Calculations on Mo2AlN (P-6m2, hexagonal) with GGA-PBEsol yield a density of states within about 0.4 eV of the Fermi level of 0.671 states/eV per atom.
Calculations on Ti2CrCo (P4/mmm, tetragonal) with MVS yield a density of states within about 0.4 eV of the Fermi level of 0.901 states/eV per atom.
Calculations on MgCdScN (P2/m, monoclinic) (periodic 3/3 multilayer) with DFT-LDA yield a density of states within about 0.4 eV of the Fermi level of 0.726 states/eV per atom.
With HSE, we obtain for U2AsPS2 (P4/nmm, tetragonal) (periodic 1/1 multilayer) a density of states within about 0.4 eV of the Fermi level of 0.359 states/eV per atom, a spin polarisation near the Fermi level of 40.46 % and a largest spin moment on one atom of 2.239 μB.
Calculations on SrAuP (I-4m2, tetragonal) with HSE12s yield a density of states within about 0.4 eV of the Fermi level of 0.126 states/eV per atom.
Calculations on CaAu3Ga (I4mm, tetragonal) with DFT-LDA yield a density of states within about 0.4 eV of the Fermi level of 0.393 states/eV per atom.
With r²SCAN, we obtain for VW3 (Immm, orthorhombic) a density of states within about 0.4 eV of the Fermi level of 0.435 states/eV per atom.
Calculations on ZrTiSe4 (P2/m) with rev-vdW-DF2 yield a density of states within about 0.4 eV of the Fermi level of 0.300 states/eV per atom.
Calculations on SrRhNiBi2 (P4/nmm, tetragonal) with GGA-PBEsol yield a density of states within about 0.4 eV of the Fermi level of 0.652 states/eV per atom.
With GGA-PBEsol, we obtain for Ti2Sn (P63/mmc, hexagonal) a density of states within about 0.4 eV of the Fermi level of 0.909 states/eV per atom.
Calculations on TiNb2Cd (P42/mmc, tetragonal) with HSE yield a density of states within about 0.4 eV of the Fermi level of 0.909 states/eV per atom.
Calculations on Ti2PdIrSiGe (P21) (2 + 2 superlattice) with r²SCAN yield a density of states within about 0.4 eV of the Fermi level of 0.563 states/eV per atom.